Task: estimate the HSE06 result for Li on La's site in rhombohedral LaAlO3 (space group R-3c).
Answer: distance from the Li atom to its nearest neighbour, O (charge 0) 2.10 Å, displacement of the Li atom from the lattice site (charge 0) 0.55 Å, distance from the Li atom to its nearest neighbour, O (charge -2) 2.14 Å and displacement of the Li atom from the lattice site (charge -2) 0.59 Å

Q: What does HSE06 give for a Li_Ba center in rhombohedral BaTiO3?
A: The distance from the Li atom to its nearest neighbour, O (charge +3) is 1.98 Å, the displacement of the Li atom from the lattice site (charge +3) is 0.62 Å, the distance from the Li atom to its nearest neighbour, O (charge +1) is 2.01 Å, the displacement of the Li atom from the lattice site (charge +1) is 0.88 Å, the distance from the Li atom to its nearest neighbour, O (charge -1) is 2.03 Å and the displacement of the Li atom from the lattice site (charge -1) is 0.93 Å.